{"compound": "gas-phase dissociative ionization e⁻ + InMe2(SiCl3) → InMe(SiCl3)⁺ + CH3 + 2 e⁻", "method": "B2GP-PLYP-D3(BJ)//ωB97X-D3(BJ)", "remark": "not checked against measurements", "thermodynamic energy threshold E_thr at 0 K [eV]": 8.86}
{"compound": "amorphous HfO2 with 6.7 OH per nm²", "system": "Cl atom (bonded to Si; accepting an H bond from O; one of 3 alike) of intact adsorbed SiCl4, coverage 0.84 per nm²", "method": "r²SCAN on r²SCAN+rVV10 geometries", "remark": "one small patch, and a learned potential made the glass; at best metastable, as a reacted form is lower", "ground-state Bader charge of Cl [e]": -0.74, "Bader charge of Cl with the core hole (hole charge included) [e]": 0.01, "core-hole-induced increase in the adsorbate's Bader electron count (overestimates CT)": 0.15, "initial-state Cl 2p3/2 CLS range over like atoms (max − min) [eV]": 0.25}
{"compound": "tetragonal (P42/nmc) Hf0.5Zr0.5O2 with Sr on 3.12% of the cation sites and compensating vacancies on 1.56% of the O sites", "system": "clamped to the polar phase's (111) plane at +1% biaxial strain, in its own lowest orientation, one quasi-random Zr16Hf15SrO63 cell", "method": "r²SCAN+rVV10", "remark": "the tetragonal cell is distorted, and is tetragonal only on average", "volume per cation [Å³]": 33.72, "mean biaxial stress (tension positive) [GPa]": 1.2}
{"compound": "slab of Si(110) whose top-layer atoms are each capped with one H", "system": "etch step (*Si)(*SiH)2SiF + HCl(g) → (*SiH)2SiClF + *SiH (HCl breaking the Si-Si back bond), periodic slab with a lateral area of 1.25 nm²", "method": "r²SCAN+rVV10", "remark": "not checked against measurements", "initial-state adsorption energy Ead (negative for binding) [eV]": -0.23, "product energy relative to the separated reactants [eV]": -0.63}
{"compound": "oxygen–rubidium neutral-atom pair in isolation", "system": "lowest state found, E(AB) − E(A) − E(B)", "method": "scalar-relativistic Hartree-Fock", "remark": "not checked against measurements", "pair interaction energy at an interatomic distance of 0.15 Å [eV]": 9850.3, "pair interaction energy at an interatomic distance of 0.2 Å [eV]": 5733.2, "pair interaction energy at an interatomic distance of 0.25 Å [eV]": 3699.6, "pair interaction energy at an interatomic distance of 0.3 Å [eV]": 2449.3, "pair interaction energy at an interatomic distance of 0.35 Å [eV]": 1671.3, "pair interaction energy at an interatomic distance of 0.4 Å [eV]": 1176.5}
{"compound": "Mo(N(CH3)2)2 adsorbed on Si-terminated tetragonal MoSi2(112) precovered with 14.5 Si per nm²", "system": "simulation cell of 1.65 nm² in the surface plane", "method": "r²SCAN+rVV10//rev-vdW-DF2", "remark": "the same calculation in rev-vdW-DF2 missed its lab check on clean surfaces; the surface itself rearranges; the search may have missed a lower arrangement of the layer; the clean surface's cell may differ in width", "adsorption energy relative to that on the clean surface (positive = destabilized) [eV]": 1.69}
{"compound": "CH2C(O)CHC(CH)O adsorbed on Ru(10-11)", "method": "RPBE//rev-vdW-DF2", "remark": "the same calculation in rev-vdW-DF2 missed its lab check", "formation energy referenced to gas-phase CH4, H2O and H2 [eV]": 6.87}
{"compound": "wurtzite-structure AlN containing 8.33 at.% magnesium and 8.33 at.% hafnium relative to total cations", "system": "(0001) film, -1% epitaxial strain, one Al40Mg4Hf4N48 SQS supercell, single-domain state", "method": "DFT (LDA)", "remark": "not checked against measurements", "piezoelectric stress constant e33 [C/m2]": 1.83, "piezoelectric stress constant e31 [C/m2]": -0.77, "piezoelectric stress constant e15 [C/m2]": -0.42, "e31,f [C/m2]": -1.48}
{"compound": "NbOI2 monolayer (NbOI2 structure type)", "system": "-4% equibiaxial strain, relaxation seeded with a polar structure", "method": "DFT (LDA)", "remark": "not checked against measurements; it has no polar well", "VBM relative to the vacuum level above [eV]": -5.007, "EC − E_vac,top [eV]": -4.708}
{"compound": "Ir2Si", "space_group": "Pnma, #62", "system": "crystal structure from r2SCAN, cell edges b, a, c in order of increasing length", "method": "r²SCAN + spin-orbit coupling + Boltzmann transport with a constant mean free path", "remark": "not checked against measurements", "relative resistivity change in a transverse magnetic field (orbital effect, averaged over three axes, B times mean free path of 100 T nm) [%]": 2.0, "relative resistivity change in a transverse magnetic field (orbital effect, averaged over three axes, B times mean free path of 1000 T nm) [%]": 49, "orbital Δρ∥/ρ0 averaged over three axes at Bℓ = 100 T·nm [%]": 0.71, "orbital Δρ∥/ρ0 averaged over three axes at Bℓ = 1000 T·nm [%]": 17}
{"compound": "low quartz (silica)", "system": "H–H complex (H_i–H_i), spin-1/2 center with charge -1 and roughly C2 symmetry", "method": "r²SCAN on HSE06 geometries", "remark": "this charge is never the stable one", "total net spin on hydrogen atoms [electrons]": 0.80, "total net spin on oxygen atoms [electrons]": 0.15, "total net spin on silicon atoms [electrons]": 0.05}
{"compound": "the reaction CHNH2* → NH2* + CH* on Al-terminated Al3Ti(110)", "method": "rev-vdW-DF2", "remark": "not checked against measurements", "reaction energy E_rxn, non-interacting separate adsorbates [eV]": -1.24}
{"compound": "gaseous trimethyl(pyrrolidino)silane (SiMe3(NC4H8))", "system": "C atom (bonded to 3 H and Si; one of 3 alike), molecule in isolation", "method": "RPBE ΔSCF on r²SCAN+rVV10 geometries", "C 1s XPS binding energy on the vacuum scale with single-line experimental calibration [eV]": 289.55, "C 1s core-level shift with respect to C bound to 4 H atoms in gaseous CH4 [eV]": -1.29}
{"compound": "β-Si3N4(0001) terminated with 6.0 NH2 and 6.0 NH groups per nm²", "system": "reaction N-SiH2I* + H → N-SiH2* + HI (ligand's removal by a hydrogen atom; following N-H* + SiH2I2 → N-SiH2I* + HI; the grafted Si is bonded to one NH of the surface), periodic cell with a 1.50 nm² cross section", "method": "r²SCAN+rVV10", "remark": "not checked against measurements", "net energy change from isolated reactants to isolated products [eV]": 0.27, "reaction energy ΔE from non-interacting reactants to adsorbed products, desorption not included [eV]": 0.00, "gaseous product desorption energy [eV]": 0.27}
{"compound": "amorphous Al2O3 film surface with an areal OH density of 7.2/nm²", "system": "reaction [C5H9O2]* + MoO2Cl2 → Cl* + [C5H9O2]MoO2Cl at a full inhibitor layer of pivalic acid (bound by tBuCOOH + OH* → C5H9O2* + H2O; 3.6 per nm²), less one molecule per cell,, lateral cell area: 1.11 nm²", "method": "ωB97M-V//r²SCAN+rVV10", "remark": "not checked against measurements; one patch of a glass that a learned potential made; the slab has a lower form", "E(separated products) − E(separated reactants) [eV]": 1.15}
{"compound": "glassy InGaZnO4", "system": "O atom (of a hydroxyl; neighbours Ga at 1.88 Å (which has 4 O), Zn at 2.09 Å (5 O), Zn at 2.25 Å (5 O); H at 0.974 Å; 0.97 Å from the defect) at interstitial H (charge +1; as a hydroxyl; nearest metals Ga at 2.4 Å, Zn at 2.5 Å, Zn at 2.7 Å, Zn at 2.8 Å and Ga at 3.0 Å), 1 eV smearing, energy calibration from the experimental ZnO peak position", "method": "r²SCAN with half a core hole", "remark": "such values missed their lab check; a learned potential made the glass", "O K-edge onset energy (σ = 0.25 Mb) [eV]": 534.43, "O K-edge XAS centroid (528–548 eV) [eV]": 540.23, "O K-edge XANES peak energy (peak 1 of 2) [eV]": 537.9, "energy of the 2nd of 2 peaks in the O K-edge XANES [eV]": 546.9}